First-principles data

underdense amorphous InGaZnO<sub>4</sub> of density 5.53 g/cm³, O atom (bonded to 4 In; 3.01 Å from the defect) at interstitial H (charge +1; as a hydroxyl; nearest metals Zn at 2.5 Å, In at 2.6 Å, In at 2.6 Å, In at 2.7 Å and Ga at 2.9 Å)
functional: r2SCAN
remark: such values missed their lab check; a learned potential made the glass
¹⁷O NMR quadrupolar coupling parameter C_Q: 2.17 MHz
EFG tensor asymmetry: 0.57